Crystal, Space group, Case, Theory, Remark, Result, lab value
Ta3NbC4, "P-6m2, no. 187", -, r2SCAN, -, density of states N(E) averaged over approximately EF ± 0.4 eV 0.382 states/eV per atom, -
LaFeSi, "P4/nmm, no. 129", -, PBE, -, lattice parameter along the a axis 4.091 Å; lattice parameter c 7.226 Å, "a = 4.052, c = 7.179 Å (Cu2Sb type)"
Au2Cu, "P-3m1, no. 164", -, PBE, doubtful, density of states N(E) averaged over approximately EF ± 0.4 eV 0.324 states/eV per atom, -
FeB-type HfSi, Pnma, "(100) surface, 6.9 Å film", r²SCAN+rVV10, doubtful: it includes the strain energy of another functional's geometry, surface energy σ 2.76 J/m², -
HfSSe, "P21/m, no. 11", "two-dimensional crystal, 3L", PBE+rVV10L, doubtful: the result may have an error that comes from the set-up or the analysis, CBM effective mass 0.40 mₑ, -
VNbC2(11-20), "P-6m2, no. 187", thickness t = 5.9 Å, r2SCAN, doubtful, surface energy σ 2.44 J/m², -
Li2SbNbO6, R-3, -, PBEsol, -, atomic volume 10.5 Å^3/atom, -
cubic TiH2, -, -, PBEsol, -, density of states N(E) averaged over approximately EF ± 0.2 eV 0.578 states/eV per atom; ⟨vF⟩ 1.911 10⁵ m/s, -
PtCo3, "Cmmm, no. 65", -, PBEsol, -, magnetization M 1.35 μB per atom, -
CsRbNa4B2O6, "Pmm2, no. 25", -, PBE, -, D_calc 3.457 g/cm^3; average nearest-neighbor distance ⟨dNN⟩ 1.899 Å; lattice parameter along the a axis 5.801 Å; b 6.265 Å; lattice parameter c 5.657 Å; average nearest-neighbor distance around Cs (CN = 24) 3.353 Å, -
Pb2TeS(1 1 0), "P4/mmm, no. 123", thickness t = 9.5 Å, PBE, -, average nearest-neighbor distance ⟨dNN⟩ 3.002 Å; separation of the film's two opposite outermost atomic planes 6.562 Å; minimum nearest-neighbour distance 2.819 Å, -
CrP, -, "film with its surfaces parallel to the (001) planes, approximately 9 Å thick", PBE, doubtful, lattice parameter along the a axis 3.063 Å; b 5.331 Å; average nearest-neighbor distance ⟨dNN⟩ 2.300 Å; height difference Δz between the highest and lowest atoms 8.106 Å, -